First-principles data

With HISS+SOC, we obtain for a (112̄0) slab of Sr₃NBi (No. 194) (14.5 Å film) (remark: doubtful: it includes the strain energy of another functional's geometry) a surface formation energy of 0.7 J/m2.